Calculated properties

According to rev-vdW-DF2, atomic H adsorbed on Ru/Si-terminated CsCl-type RuSi(110) precovered with 14.4 F per nm² (0.97 nm² cell) (remark: the surface itself rearranges; the layer rearranges into a lower form than its reference; an adsorbed state may be short-lived; the layer has a lower arrangement that the search missed; the search may have missed a lower arrangement of the layer; may include a further rebuilding of the surface; the layer is metastable) has a nearest surface Ru distance from adsorbate H of 1.70 Å.